When the reaction cyclo[CCCH(O)CHCHCH]* → CCHCHCHCH(C)O* on Ru(10-15) is calculated with harmonic transition-state theory on r²SCAN+rVV10//rev-vdW-DF2 (remark: the same calculation in rev-vdW-DF2 missed its lab check on barriers), the log10 of the rate constant of the forward reaction in s⁻¹ at 200 °C is 6.1, the log10 of the rate constant of the forward reaction in s⁻¹ at 300 °C is 7.3, the log10 of the rate constant of the forward reaction in s⁻¹ at 400 °C is 8.2 and the log10 kr (s⁻¹) for the reverse reaction at 300 °C is 3.2.
When gaseous FeCp(SiH3)(CO)2⁻ (doublet, anion of: dicarbonyl(cyclopentadienyl)(silyl)iron) is calculated with ωB97X-D3(BJ), the zero-point energy EZP is 3.379 eV.
We ran ωB97M-V/C-PCM//B3LYP-D4 on Si(OH)3-SiH3 + H2O (aqueous Si–Si cleavage assisted by H2NCH2CH2NH2, Si cluster model) (3 additional explicit H₂O, etchant at 1 mol L⁻¹, associative reaction path) (remark: this method missed its lab check) and found that its Gibbs free energy of the fourth transition state (H transfer) relative to the separated reactants at 25 °C is 17.6 kJ mol⁻¹ and its free energy of the product complex with respect to the isolated reactants at 25 °C is -104.7 kJ mol⁻¹.
We ran RPBE on rescaled r²SCAN geometries on a free-standing 1.43 nm thick (100) film of Cu [Fm-3m] (8 atomic layers, 300 K, current along [001]) (remark: not checked against measurements) and found that its width-normalized ballistic conductance at ΔEF = -0.2 eV is 18.2 G₀/nm, its width-normalized ballistic conductance at ΔEF = -0.1 eV is 18.2 G₀/nm, its width-normalized ballistic conductance at ΔEF = +0.1 eV is 19.0 G₀/nm and its width-normalized ballistic conductance at ΔEF = +0.2 eV is 19.5 G₀/nm.
When Si–N bond cleavage by aqueous NH2O⁻ in the silicon nitride cluster model SiF3-NHSiH3 (3 additional explicit H₂O, etchant at 1 mol L⁻¹, associative reaction path) is calculated with ωB97M-V/SMD//B3LYP-D4 (remark: this method missed its lab check), the Gibbs free energy of association of the separated reactants into the reactant complex at 25 °C is -1.4 kJ mol⁻¹, the ΔG_TS1 referenced to the separate reactants (Si–N bond making and H transfer, T = 25 °C) is 14.2 kJ mol⁻¹, the Gibbs free energy of the first intermediate (adduct) relative to the separated reactants at 25 °C is -46.3 kJ mol⁻¹, the Gibbs energy of the second transition state relative to the separated reactants (Si-O forms and Si-N breaks, 25 °C) is -20.1 kJ/mol, the relative free energy at 25 °C of the adduct formed as the second intermediate, with the sum of the isolated reactants set to zero is -71.8 kJ mol⁻¹ and the Gibbs energy ΔG of transition state 3 (silicon–oxygen bond formation) at 25 °C with respect to the reactants at infinite separation is -34.3 kJ mol⁻¹.
When a surface N atom (bonded to 4 Al; 2.7 Å below the surface's top heavy atom; one of 6 alike) of AlN(10-10), with one NH2 on each top Al and one H on each top N is calculated with r²SCAN on r²SCAN+rVV10 geometries, the ground-state q_Bader(N) is -2.40 e and the final-state partial charge on N from Bader analysis, including the charge of the core hole is -1.76 e.
When the point defect Cr_Ti in orthorhombic TiSi2 [Fddd] (axes labelled so that c > b > a) is calculated with GGA-PBEsol (remark: not checked against measurements), the ΔEf relative to the most stable Cr site (Ti-rich limit set by E_f = 0 for a native defect) is 0.00 eV, the ΔEf relative to the most stable Cr site (Si-rich limit set by E_f = 0 for a native defect) is 0.00 eV and the formation energy relative to the most stable Cr site, at the midpoint of the chemical potential range is 0.00 eV.
We ran RPBE on r²SCAN+rVV10 geometries on one silver atom on free-standing monolayer 1H-MoSe2 with a vacancy of one molybdenum and three of its selenium neighbours (cut from the upper face) (remark: not checked against measurements; leaving the opening costs more) and found that its Ea for penetration of the sheet from above, from the landing site is 0.25 eV, its out-of-plane diffusion barrier across the sheet from the bottom side, from the landing site is 0.14 eV and its through-plane migration barrier across the sheet from the deepest site is 0.28 eV.
We ran r²SCAN+rVV10 on the α-PbO2 phase of TiO2 with 1 beryllium in place of titanium and 1 oxygen vacancy per 16 formula units (lowest-energy config. found, stress σ = 0, s.g. P1) (remark: not checked against measurements; the α-PbO2-type cell is partly reconstructed; the α-PbO2-type cell's phonons weren't tested) and found that its min. lattice const. is 4.546 Å, its intermediate lattice parameter is 4.911 Å, its largest unit cell length is 5.482 Å, its cell volume per formula unit is 30.59 Å^3 and its maximum atomic displacement from ideal positions is 1.26 Å.
When an In atom (with a share of the trapped electrons; neighbours O at 2.16, 2.22, 2.26, 2.26 and 2.34 Å; nearest metal Zn at 3.12 Å; 5.85 Å from the defect) at interstitial H (charge -1; as a hydroxyl; nearest metals In at 2.6 Å, In at 2.7 Å, In at 2.8 Å, In at 2.9 Å and In at 2.9 Å) in amorphous In-Zn oxide (In:Zn = 5:1) is calculated with LAK ΔSCF on r²SCAN geometries (remark: not checked against measurements; a learned potential made the glass; it may ionize in a larger cell; metals trap two of the electrons, and in HSE06 such forms are almost never as stable as charge +1; includes a lasting rearrangement of the glass; without the cell's charged background, about 0.2 eV higher per unit of positive charge), the ΔBE(In 3d) relative to the In mean in the defect-free film is -0.58 eV.
We ran transition-state theory on r²SCAN+rVV10 on one Kr atom in porous organosilicate glass (SiCOH) with a CH3:Si ratio of 2:3 (Si27C18O45H54 model) (bottleneck geometry for a single cell: centre to nearest atom of the empty glass 2.64 Å, shortest guest–glass separation Kr···H 2.87 Å) (remark: not checked against measurements; the glass is a bond-switching model; a lower path may be missing; the top is approximate, as no saddle converged; uncertain by an order of magnitude or more; a real film may be far more permeable) and found that its log10 permeability coefficient (mol m⁻¹ s⁻¹ Pa⁻¹) for that cell at 25 °C, dilute gas is -11.8, its log10 permeability coefficient (mol m⁻¹ s⁻¹ Pa⁻¹) for that cell at 200 °C, dilute gas is -12.5 and its log10 permeability coefficient (mol m⁻¹ s⁻¹ Pa⁻¹) for that cell at 400 °C, dilute gas is -12.7.
We ran optB88-vdW//rev-vdW-DF2 on loss of one I atom from adsorbed SiClI to the surface, forming SiCl* and I*, on Si-terminated Mo3Si(110) (remark: not checked against measurements) and found that its ΔE of reaction with adsorbates at infinite separation is -0.10 eV.
We ran r²SCAN+rVV10//rev-vdW-DF2 on the C2H4(a) → 2 CH2(a) step on a tetragonal MoSi2(112) slab with Si termination (remark: not checked against measurements) and found that its ΔE of reaction with adsorbates at infinite separation is 0.08 eV.
When strontium-doped HfO2, antipolar orthorhombic phase (Pbca), 3.12% of cation sites doped, 1.56% of oxygen sites vacant as compensation (epitaxially strained to the (111) plane of the polar phase at -2% biaxial strain, in its own lowest-energy orientation, single Hf31SrO63 SQS) is calculated with DFT-LDA (remark: not checked against measurements), the shortest edge length of the pseudo-cubic unit cell is 4.927 Å, the second-longest pseudocubic lattice parameter is 4.994 Å and the longest pseudocubic lattice parameter is 5.150 Å.
We ran RPBE on rescaled PBEsol geometries on hexagonal Co (01-16) [P63/mmc] (non-reconstructed, misoriented from the (0001) plane) (remark: not checked against measurements) and found that its specific surface energy is 2.14 J/m2. In experiments on Co (Fm-3m), the mean surface energy is 1.95 J/m² (solid at melting point).
We ran GGA-PBEsol on anatase-phase TiO2 with 1 Ti replaced by Al and 1 O replaced by Cl in a cell of 8 formula units (lowest in energy of the arrangements tried, relaxed to σij = 0, P1 space group, ideal anatase frame with a ≤ b, one domain, fixed-strain response at 0 K) (remark: the same calculation in r2SCAN+rVV10 missed its lab check; the cell is polar, so this may be a frozen ferroelectric's response) and found that its b-axis large-signal dielectric constant κ for a ±1 MV/cm field swing is 61.0, its P_ind along b (E = 1 MV/cm, stiffer sense) is 4.67 μC/cm², its energy-storage density W at E = 1 MV/cm (E ∥ b, stiffer polarity) is 2.20 J/cm³, its field-induced polarization at 1 MV/cm along b in the softer sense is 5.95 μC/cm² and its energy stored per unit volume in a 1 MV/cm field along the softer of the ±b directions is 3.08 J/cm³.